Calculated properties

* tetragonal RuRh$_2$Pt [#139]: OFR2 density of states within about 0.2 eV of the Fermi level 1.135 states/eV per atom, mean Fermi velocity 4.625 10⁵ m/s
* tetragonal TiAuZn$_2$ [#123]: MS-PBEl density of states within about 0.2 eV of the Fermi level 0.797 states/eV per atom, mean Fermi velocity 4.079 10⁵ m/s
* orthorhombic Mn$_2$Fe$_2$HfZrSi$_4$ [#21]: r2SCAN+rVV10 density of states within about 0.2 eV of the Fermi level 0.406 states/eV per atom, spin polarisation near the Fermi level 25.67 %, largest spin moment on one atom 2.732 μB
* cubic PtAuAl$_2$ [#225]: TM density of states within about 0.2 eV of the Fermi level 0.236 states/eV per atom, mean Fermi velocity 11.53 10⁵ m/s